Simulation summary

[PBEsol] NiY2BaO5 (100) [Immm], 5.6 Å thin film (remark: not the ground state; doubtful: the cells may be in different spin or electronic states, so their differences needn't come from the stated change): WF = 3.05 eV